Computed values

the reaction HfCp2(NH)Cl* → HfCp2NCl* + H* on Hf/N-terminated HfN(100) / RPBE//rev-vdW-DF2 (remark: this method puts whole depositions too far uphill) / reaction energy (each species adsorbed separately) -0.79 eV
TaN(001)/a-Al2O3/TaN(001) MIM structure, O atom (bonded to 3 Al at 1.81 to 1.99 Å and 1 Ta at 2.19 Å; 2.0 Å into the amorphous Al2O3 from the electrode's outer plane) in a stack / r²SCAN ΔSCF (remark: atoms' shifts narrowly missed their lab check; one small model of the interface; the stack has a lower, rebuilt form; the shift's zero is unsure by a few tenths of an eV) / core-level O 1s binding-energy shift (relative to the mean line 3 to 5.5 Å from the metal in the amorphous Al2O3) -0.41 eV
insertion reaction GeCl4 + GeH2 → GeH2ClGeCl3 in the gas phase / CCSD(T)//ωB97X-D3(BJ) (remark: the same calculation in ωB97M-V missed its lab check on activation energies; its basis overbinds saddles with such heavy atoms, so the barrier is probably too low) / activation enthalpy at 298 K (from separated reactants, singlet path) -2.7 kJ/mol
Si–O bond-breaking step in the wet etching of SiO2 (modeled by the Si(OSiH3)(OH)F-OSiH3 cluster) by aqueous HF with HCl, reactants plus 3 explicit H2O, preformed etchant complex conc. 1 M, associative mechanism / ωB97M-V/SMD//B3LYP-D4 (remark: this method missed its lab check) / electronic energy of the reactant complex relative to the separated reactants -51.5 kJ/mol / electronic energy of the first transition state relative to the separated reactants (Si-F forms and H transfer) -30.7 kJ/mol / electronic energy of the first intermediate relative to the separated reactants (adduct) -50.9 kJ/mol / electronic energy of the second transition state relative to the separated reactants (H transfer) -37.8 kJ/mol / electronic energy of the second intermediate relative to the separated reactants (adduct) -44.1 kJ/mol / electronic energy of the third transition state relative to the separated reactants (Si-O breaks) -40.5 kJ/mol
reaction Rh(MeCp)(chd)* → Rh(chd)* + (MeCp)* on Rh(100), chd: 1,3-cyclohexadiene / r²SCAN+rVV10//rev-vdW-DF2 (remark: the same calculation in rev-vdW-DF2 missed its lab check; the path may rise further; only an estimate, as no saddle converged) / energy of the transition state relative to the gas-phase reactant -1.97 eV
clean Ag(111), ordered monolayer of the amine C18H39N (R-NH2 → RNH2*, R = octadecyl), 5.56 molecules per square nanometre, with 2 in the computational cell / r²SCAN+rVV10 on rev-vdW-DF2 geometries (remark: not checked against measurements) / work function of the uncoated surface 4.53 eV
F/Si(100)-(2×1) (two F per dimer, one on each atom), one impact of a neutral 50 eV Ar atom, incident at 75° from the normal, on a line that passes 0.63 Å from F 1.5 Å above the top and 1.83 Å from F 1.5 Å above the top, slab at 0 K, at the moment of the greatest force on the projectile / DFT (r2SCAN) (remark: not checked against measurements; one trajectory, not a mean) / potential energy (relative to the slab at rest and the projectile far away) 13.64 eV
an As dangling bond (backed by two Ga and one Al) near the interface of Al2O3 on As-terminated GaAs(001), 1.0 Å into the GaAs from interface 2, the lower As-terminated (001) face of GaAs against Al2O3, total charge 0, reaction: As-H + H′2 → As-H′ + HH′ / r²SCAN+rVV10 (remark: one path at one site in one model; not checked against measurements) / forward barrier 1.57 eV / reverse barrier 1.74 eV / reaction energy (final less initial state) -0.17 eV
Rh adatom on Mo(211) / transition-state theory on r²SCAN+rVV10 (remark: this method missed its lab check on barriers; the program warned about an electronic state; the slab's magnetism may be an artefact) / rate per path of hopping in the easiest direction (25 °C) 23000 s⁻¹ / rate per path of hopping in the easiest direction (100 °C) 920000 s⁻¹ / rate per path of hopping in the easiest direction (250 °C) 6e+07 s⁻¹ / rate per path of hopping in the easiest direction (400 °C) 6.1e+08 s⁻¹
aluminium nitride (AlN), zirconium atom occupying an aluminum lattice site next to a scandium atom occupying an aluminum lattice site, charge -1, spin 1, about Cs symmetry, nucleus: Al with 4 N at 1.80 to 1.91 Å, 3.2 Å from the atom with the most spin, mean of 2 alike / DD-PBE0 on HSE06 geometries (remark: the isotropic part lacks core polarization) / isotropic ²⁷Al hyperfine coupling a 11.4 MHz / axial ²⁷Al hyperfine coupling b (A∥ = a + 2b) 0.71 MHz
interstitial O in amorphous In-Ga-Zn oxide (In:Ga:Zn = 1:2:1), at a site where it rests at charge 0 as a peroxide ion, with O bonded to Ga at 1.93 Å, Zn at 1.99 Å, and O bonded to Ga at 1.84 Å / hybrid DFT (HSE06) (remark: a learned potential made the glass; not checked against measurements, and a related check on crystals missed; one site in one model) / transition level above valence band (0/-2) 1.70 eV
non-crystalline In–Ga–Zn oxide with [In]:[Ga]:[Zn] = 2:3:1, O atom (neighbours In at 2.08 Å (which has 5 O), In at 2.08 Å (6 O), Zn at 2.15 Å (5 O), In at 2.50 Å (5 O); 3.76 Å from the defect) at an O vacancy (charge 0; the missing O was bonded to 3 In and 1 Ga; nearest metals In at 1.7 Å, In at 2.3 Å, Ga at 2.5 Å, Ga at 2.8 Å and In at 2.8 Å) / HSE06 on r²SCAN geometries (remark: such values missed their lab check; a learned potential made the glass) / quadrupole coupling C_Q of ¹⁷O 3.68 MHz / field-gradient asymmetry η 0.74
amorphous Al2O3 bearing 7.2 fluorine atoms per square nanometer, F atom (bonded to Al of the surface) of reacted CF2 (split into CF (on Al and O) and F (on Al)), areal coverage of 0.90 per square nanometer / PBEsol ΔSCF on r²SCAN+rVV10 geometries (remark: not checked against measurements; one small patch, and a learned potential made the glass; the surface is metastable, as it has a lower form; other products may be lower) / core-level F 1s binding-energy shift (relative to F bonded to C in gaseous CF2) -4.04 eV
β-Si3N4(0001) with NH2 and NH coverages of 6.0 and 6.0 nm⁻², band of the antisymmetric N-H stretch of weakly hydrogen-bonded NH2 bonded to Si (one mode per cell) at the reacting site after the step N-H* + Hf(NEtMe)4 → N-Hf(NEtMe)3* + HNEtMe, 1.5 nm² surface cell / DFT (PBEsol) (remark: not checked against measurements; the product may have lower forms) / infrared intensity (per cell, field normal to the surface) 0.8 km/mol
a 6-atom Al cluster on bare Ge(100), with buckled dimers (p(2×2)), lowest form found, unreacted with the surface / rev-vdW-DF2 (remark: the same calculation in r2SCAN+rVV10 missed its lab check; may include a change of the surface itself; the intact adatom is only metastable; a larger cell may hold a lower, longer shape; the flat form isn't level) / binding energy per atom against isolated adatoms (positive if bound) 0.50 eV
amorphous In-Ga-Zn oxide (In:Ga:Zn = 2:1:3), H atom (of a hydroxyl; nearest O at 1.037 and 1.49 Å; its O has Zn at 2.06 Å (which has 4 O), In at 2.08 Å (5 O), Zn at 2.14 Å (5 O)) at interstitial H (charge +1; as a hydroxyl; nearest metals In at 2.4 Å, Zn at 2.4 Å, Zn at 2.5 Å, Zn at 2.6 Å and Zn at 2.7 Å) / DFT (r2SCAN) (remark: such values missed their lab check, which had only other elements; a learned potential made the glass) / quadrupole coupling C_Q of ²H 0.122 MHz / field-gradient asymmetry η 0.14
Co(0001) slab, initially bare, with Cl surface coverage of 4.8 atoms per square nanometre, removal of one surface atom as CoCl2(g), 0.63 nm² supercell / r²SCAN+rVV10 (remark: not checked against measurements; an upper bound) / removal energy (at the easiest site found, with any ligands taken from the surface) 5.63 eV
step Si2H6* → SiH3SiH2* + H* on hfac-precovered Ir(211) (1.6 hfac/nm²), 1.82 nm² cell, hfac: hexafluoroacetylacetonate / rev-vdW-DF2 (remark: this method missed its lab check on clean surfaces' barriers; any barrier to entering the layer is left out) / energy of the transition state relative to the gas-phase reactant -0.26 eV
the aqueous cleavage of the Si-O bond of Si(NH2)3-OSiH3 (a cluster model of silicon oxynitride) by HF with HCl, 3 further explicit waters, etchant at 1 mol/L, its parts already together, associative path / LC-ωPBE-D3(BJ)/SMD//B3LYP-D4 (remark: this method missed its lab check; the change with temperature is unreliable; probably overstates the barrier, as another protonated group would leave first) / log10 of the Eyring rate per bond in s⁻¹ (80 °C, 1 mol/L of preassociated etchant) -2.5
gallium monophosphide (GaP), missing gallium atom next to a tellurium atom occupying a phosphorus lattice site, most stable configuration of each charge state / DFT (r2SCAN) (remark: the spin is unsure; not checked against measurements) / transition level above valence band (0/-1) 0.37 eV / pressure coefficient of the transition level's height above the valence band (0/-1) -11 meV/GPa / pressure coefficient of the transition level's depth below the conduction band (0/-1) -8 meV/GPa
wolfram (W) [Pm-3n], vacancy-mediated zinc diffusion, W-site substitutional–vacancy pair, vacancy also on the W site / PBEsol on r²SCAN geometries (remark: the same calculation in r2SCAN missed its lab check on differences between solutes) / activation energy of diffusion with equilibrium vacancies 6.46 eV / activation energy of diffusion at a fixed vacancy concentration 2.71 eV
the reaction SiH2Cl2* → SiH2Cl* + Cl* on Si-terminated Mo3Si(110) precovered with 3.0 CO per nm², 1.35 nm² cell / harmonic transition-state theory on r²SCAN+rVV10//rev-vdW-DF2 (remark: the same calculation in rev-vdW-DF2 missed its lab check on clean surfaces' barriers; an adsorbed state may be short-lived; it may split as it lands) / log10 of the forward rate constant in s⁻¹ (200 °C) 9.3 / log10 of the forward rate constant in s⁻¹ (300 °C) 9.9 / log10 of the forward rate constant in s⁻¹ (400 °C) 10.3
Si4O5N2/Si(001) interface, Si atom (bonded to 1 H at 1.47 Å, 2 O at 1.61 to 1.62 Å and 1 N at 1.72 Å; 1.9 Å from the defect's centre; 4.6 Å into the amorphous Si4O5N2 from the other interface) at an O vacancy (charge +1; spin moment 1 μB; 4.7 Å into the amorphous Si4O5N2 from the interface) in a stack / r²SCAN ΔSCF on HSE06 geometries (remark: atoms' shifts narrowly missed their lab check; one small model of the interface; the mean of any spin-split line; atoms move off their sites; a bond of the stack has broken; the frozen core made Si's shifts 12% too large in test molecules) / core-level Si 2p binding-energy shift (relative to the same atom without the defect) -0.71 eV
Ga vacancy near the pseudomorphic Al0.25Ga0.75N/GaN(0001) interface, d = 1.6 Å from interface 1 into Al0.25Ga0.75N, the Ga face (0001) of GaN against Al0.25Ga0.75N, 4-fold N coordination / hybrid DFT (HSE06) (remark: one site in one model; this method missed its lab check) / isotropic N-14 hyperfine coupling of the atom with the most spin (charge state -2) 38.6 MHz